[ωB97M(2)//PBE0-D3(BJ)] gaseous MoHI3: spin-state splitting E_BS-singlet − E_triplet = 32.6 kJ mol⁻¹
[r2SCAN-D4//PBE0-D3(BJ)] gaseous WCl4: spin-state splitting E_BS-singlet − E_triplet = 35.5 kJ mol⁻¹
[r2SCAN-D4//PBE0-D3(BJ)] gaseous PtF6 (remark: spin-orbit coupling is treated only roughly): spin-state splitting E_BS-singlet − E_triplet = 14.2 kJ mol⁻¹
[ωB97M(2)//PBE0-D3(BJ)] gaseous RhCl (remark: spin-orbit coupling is treated only roughly): spin-state splitting E_BS-singlet − E_triplet = 26.7 kJ mol⁻¹
[ωB97M-V//PBE0-D3(BJ)] gaseous MoHCl3(thf)2, thf: tetrahydrofuran: spin-state splitting E_BS-singlet − E_triplet = 42.7 kJ mol⁻¹
[PBE0-D3(BJ)] gaseous Ni(OAc)2 (remark: a ground state's spin is unsure): spin-state splitting E_BS-singlet − E_triplet = 3.2 kJ mol⁻¹
[PBE0-D3(BJ)] gaseous [VPh4]2 (remark: a ground state's spin is unsure): spin-state splitting E_BS-singlet − E_triplet = 0.0 kJ mol⁻¹
[ωB97M(2)//PBE0-D3(BJ)] gaseous [MoF5]2 (remark: a ground state's spin is unsure): spin-state splitting E_BS-singlet − E_triplet = 0.4 kJ mol⁻¹
[PBE0-D3(BJ)] gaseous TiBr2: spin-state splitting E_BS-singlet − E_triplet = 40.1 kJ mol⁻¹
[ωB97M-V//PBE0-D3(BJ)] gaseous NiCl2(NCMe), NCMe: acetonitrile: spin-state splitting E_BS-singlet − E_triplet = 53.8 kJ mol⁻¹
[r2SCAN-D4//PBE0-D3(BJ)] gaseous MoCl4(PMe3)2: spin-state splitting E_BS-singlet − E_triplet = 45.9 kJ mol⁻¹
[ωB97M-V//PBE0-D3(BJ)] gaseous CH2: spin-state splitting E_BS-singlet − E_triplet = 35.9 kJ mol⁻¹
[ωB97M(2)//PBE0-D3(BJ)] gaseous NiCl2: spin-state splitting E_BS-singlet − E_triplet = 49.9 kJ mol⁻¹
[r2SCAN-D4//PBE0-D3(BJ)] gaseous NiCl2(NH2Me): spin-state splitting E_BS-singlet − E_triplet = 39.4 kJ mol⁻¹
[r2SCAN-D4//PBE0-D3(BJ)] gaseous Ni(MeCp)2: spin-state splitting E_BS-singlet − E_triplet = 33.4 kJ mol⁻¹
[ωB97M-V//PBE0-D3(BJ)] gaseous Ru(mmp)2, mmp: 1-methoxy-2-methyl-2-propoxo: spin-state splitting E_BS-singlet − E_triplet = 11.9 kJ mol⁻¹
[r2SCAN-D4//PBE0-D3(BJ)] gaseous [V(SMe)4]2 (remark: a ground state's spin is unsure): spin-state splitting E_BS-singlet − E_triplet = 1.4 kJ mol⁻¹
[ωB97M(2)//PBE0-D3(BJ)] gaseous RhBr (remark: spin-orbit coupling is treated only roughly): spin-state splitting E_BS-singlet − E_triplet = 29.0 kJ mol⁻¹
[ωB97M(2)//PBE0-D3(BJ)] gaseous [V(NMe2)4]2 (remark: a ground state's spin is unsure): spin-state splitting E_BS-singlet − E_triplet = 0.0 kJ mol⁻¹
[ωB97M(2)//PBE0-D3(BJ)] gaseous [MoBr5]2 (remark: a ground state's spin is unsure): spin-state splitting E_BS-singlet − E_triplet = 0.3 kJ mol⁻¹
[r2SCAN-D4//PBE0-D3(BJ)] gaseous MoO2: spin-state splitting E_BS-singlet − E_triplet = 19.2 kJ mol⁻¹
[ωB97M(2)//PBE0-D3(BJ)] gaseous Ru(guan)2, guan: N,N'-diisopropyl-2-dimethylamidoguanidinato: spin-state splitting E_BS-singlet − E_triplet = 48.1 kJ mol⁻¹
[PBE0-D3(BJ)] gaseous IrHCl2: spin-state splitting E_BS-singlet − E_triplet = 22.1 kJ mol⁻¹
[r2SCAN-D4//PBE0-D3(BJ)] gaseous [VF4]2 (remark: a ground state's spin is unsure): spin-state splitting E_BS-singlet − E_triplet = 0.6 kJ mol⁻¹
[ωB97M-V//PBE0-D3(BJ)] gaseous Bi(OH): spin-state splitting E_BS-singlet − E_triplet = 21.7 kJ mol⁻¹
[ωB97M(2)//PBE0-D3(BJ)] gaseous PtO: energy of the broken-symmetry singlet relative to the triplet = 30.5 kJ/mol